{"formula": "Fe6CoNi5", "sg": "P2/m", "case": "at 6 GPa", "xc": "PBEsol", "longest Fe–X distance (X = first-shell neighbor) [Å]": 2.467, "relative volume variation [%]": -2.788}
{"formula": "SrCr7O12", "sg": "Im-3", "xc": "AM05", "remark": "doubtful: it includes the strain energy of another functional's geometry", "enthalpy of formation [eV atom⁻¹]": -1.86}